Calculated properties

diffusion of the pair of substitutional Cl and a vacancy on Si sites along the Σ11 (113)[1-10] symmetric tilt grain boundary in fluorite CoSi2 by RPBE (remark: not checked against measurements) => segregation energy from the same defect in bulk CoSi2 (negative if bound) -2.07 eV